First-principles data

MgYCoCu$_{3}$ [R3m] by LAK → density of states within about 0.4 eV of the Fermi level 0.621 states/eV per atom
CrPt6Ga [P4/mmm], Cd substituting for Ga, 1 in 4 by r2SCAN → density of states within about 0.4 eV of the Fermi level 0.895 states/eV per atom, spin polarisation near the Fermi level 38.12 %, net spin moment of the cell 11.23 μB, largest spin moment on one atom 3.195 μB
ZrNb$_{2}$MoS$_{8}$ [Pmm2] by vdW-DF-C09 (remark: doubtful: a missing or small moment may come from starting with too little spin, or none) → density of states within about 0.4 eV of the Fermi level 0.546 states/eV per atom, largest spin moment on one atom 0.001 μB
Mg$_{5}$Y$_{6}$Bi [Immm] by LDA → density of states within about 0.4 eV of the Fermi level 0.880 states/eV per atom
Sr6IrRh [Amm2] by PBEsol → density of states within about 0.4 eV of the Fermi level 0.593 states/eV per atom
La$_{3}$IrAu [Cmcm], neutral H interstitial, 30 atoms/cell by PBEsol → density of states within about 0.4 eV of the Fermi level 0.904 states/eV per atom
uranium dialuminide [Fd$\bar{3}$m], Sr substituting for U, substituted fraction x = 1/8 by PBEsol → density of states within about 0.4 eV of the Fermi level 1.697 states/eV per atom, spin polarisation near the Fermi level 45.79 %, largest spin moment on one atom 2.066 μB
YMnPt$_{6}$ [P4/mmm], Pd substituting for Pt (next to 8 Pt and 4 Y), substituted fraction x = 1/24 by HSE06 → density of states within about 0.4 eV of the Fermi level 0.486 states/eV per atom, spin polarisation near the Fermi level -3.36 %, net spin moment of the cell 23.52 μB, largest spin moment on one atom 4.398 μB
RhPt3 [Pm-3m] by r2SCAN → density of states within about 0.4 eV of the Fermi level 1.532 states/eV per atom
La$_{8}$Ge$_{5}$As [I$\bar{4}$], neutral La vacancy (site 2 of 2), 28 atoms/cell by r2SCAN → density of states within about 0.4 eV of the Fermi level 0.504 states/eV per atom
IrCoPtAl [P4mm], Ge substituting for Al, 12.5% Ge-doped by PBEsol → density of states within about 0.4 eV of the Fermi level 0.821 states/eV per atom, spin polarisation near the Fermi level -45.69 %, net spin moment of the cell 18.8 μB, largest spin moment on one atom 1.892 μB
AuCu$_{6}$Sn$_{5}$ [P$\bar{6}$m2], Pt substituting for Cu (site 1 of 3), substituted fraction x = 1/18 by PBEsol → density of states within about 0.4 eV of the Fermi level 0.363 states/eV per atom
Mo$_{3}$VSe$_{8}$ [Pmm2] by rMS-RPBEl → density of states within about 0.4 eV of the Fermi level 0.347 states/eV per atom
A15 trimolybdenum silicide [Pm$\bar{3}$n] by SOGGA → density of states within about 0.4 eV of the Fermi level 0.480 states/eV per atom
CaCu$_{2}$O$_{3}$ [Pmmn], Sc substituting for Cu, 25% Sc-doped by LDA (remark: doubtful) → density of states within about 0.4 eV of the Fermi level 0.228 states/eV per atom
La$_{9}$CoNi$_{2}$Bi$_{3}$ [P$\bar{3}$m1] by N12 → density of states within about 0.4 eV of the Fermi level 1.260 states/eV per atom
Ga$_{3}$Al$_{5}$N$_{7}$As [Cm], neutral Al vacancy (site 5 of 5), 32 atoms/cell by PBEsol → density of states within about 0.4 eV of the Fermi level 0.220 states/eV per atom
Cu$_{3}$SbSe$_{4}$ [I$\bar{4}$2m] by HSE06 → density of states within about 0.4 eV of the Fermi level 0.051 states/eV per atom
V$_{3}$RuRh$_{4}$ [Amm2], Ti substituting for vanadium (site 1 of 3), substituted fraction x = 1/12 by r²SCAN+rVV10 (remark: doubtful: the cells may be in different spin or electronic states, so their differences needn't come from the stated change) → density of states within about 0.4 eV of the Fermi level 0.817 states/eV per atom, net spin moment of the cell 8.884 μB
Pt$_{4}$AgZn$_{5}$ [P4/mmm], neutral Ag vacancy, 40 atoms/cell by r²SCAN+SOC → density of states within about 0.4 eV of the Fermi level 0.232 states/eV per atom
Co$_{3}$Pt$_{2}$Cu$_{3}$ [Pmmm], Zn substituting for Cu (next to 6 Co, 2 Cu and 4 Pt), substituted fraction x = 1/12 by r2SCAN → density of states within about 0.4 eV of the Fermi level 0.492 states/eV per atom, spin polarisation near the Fermi level -53.35 %, net spin moment of the cell 26.59 μB, largest spin moment on one atom 2.119 μB
delta-AuSn [P6$_{3}$/mmc], Ir substituting for Sn, substituted fraction x = 1/16 by PBEsol → density of states within about 0.4 eV of the Fermi level 0.409 states/eV per atom
HfTa2Nb2C5 [C2/m], neutral C vacancy (next to 1 Hf, 3 Nb and 2 Ta), 30-atom cell by HSE06 → density of states within about 0.4 eV of the Fermi level 0.274 states/eV per atom
HfZrGe$_{2}$ [Pmc2$_{1}$] by HSE06 → density of states within about 0.4 eV of the Fermi level 0.228 states/eV per atom
SrRh$_{6}$As$_{4}$ [P$\bar{6}$m2] by PBEsol → density of states within about 0.4 eV of the Fermi level 0.470 states/eV per atom
CrZr$_{2}$TaC$_{4}$ [Cmmm], neutral C vacancy (next to 1 Cr, 1 Ta and 4 Zr), 32 atoms/cell by r²SCAN+rVV10 → density of states within about 0.4 eV of the Fermi level 0.233 states/eV per atom, spin polarisation near the Fermi level 20.28 %, net spin moment of the cell 9.692 μB, largest spin moment on one atom 2.450 μB
La$_{2}$ScGe$_{2}$ [P4/mbm] by vdW-DF3-opt2 → density of states within about 0.4 eV of the Fermi level 0.865 states/eV per atom
Hf$_{6}$PtSn [Pm$\bar{3}$] by PBEsol → density of states within about 0.4 eV of the Fermi level 0.934 states/eV per atom
YPtSi [Pnma], neutral Pt vacancy, 24 atoms/cell by rev-vdW-DF2 → density of states within about 0.4 eV of the Fermi level 0.448 states/eV per atom
HfRh$_{6}$SiP$_{3}$ [P$\bar{6}$], neutral P vacancy, 33 atoms/cell by PBEsol → density of states within about 0.4 eV of the Fermi level 0.496 states/eV per atom
V$_{2}$MoAl [P4$_{2}$/mmc], W substituting for Mo, 12.5% W-doped by r2SCAN → density of states within about 0.4 eV of the Fermi level 1.108 states/eV per atom
Pt$_{11}$Al$_{5}$ [P2/m] by r2SCAN → density of states within about 0.4 eV of the Fermi level 0.340 states/eV per atom